Simulation summary

WSeS [C2/m], 2D form, 4 ML by PBE+D3(BJ) → electron affinity 3.90 eV
KH$_2$N (100) surface [P4$_2$/ncm], t$_{film}$ = 9.9 Å by PBEsol+D3 → calculated energy band gap 2.20 eV
NbReS$_3$Te [P3m1], $\mathrm{Bi_{Te}}$, substituted fraction x = 1/4 by rev-vdW-DF2 (remark: doubtful: it includes the strain energy of another functional's geometry) → substitution energy -0.09 eV
ordered Hf$_{0.5}$Zr$_{0.5}$C [R-3m], neutral $\mathrm{Hf_{Zr}}$, periodic cell with 28 atoms by DFT (PBE) → mean radial displacement of the defect's first coordination shell (positive outward) -0.012 Å, largest displacement of a host atom 0.012 Å
rhombohedral Bi [R-3m], (0001) surface, 7.8 Å film by DFT (r2SCAN) → ⟨d$_{NN}$⟩ 3.074 Å, film thickness measured between the outermost atomic centers 5.837 Å, minimum interatomic distance 3.074 Å
YInAl2O6 [R32] by MACE-MPA-0 (machine-learned potential) → V/N 10.4 Å3/atom
Ga3AlN3As [P3m1], neutral Al-on-Ga antisite (site 1 of 6), 48-atom cell by r2SCAN+D4 → density of states within about 0.4 eV of the Fermi energy 0.085 states/eV per atom
CuPt-ordered Ga$_{0.5}$Al$_{0.5}$As (11-20) surface, t$_{film}$ = 6.1 Å by hybrid DFT (HSE06) → calculated minimum direct band gap 1.104 eV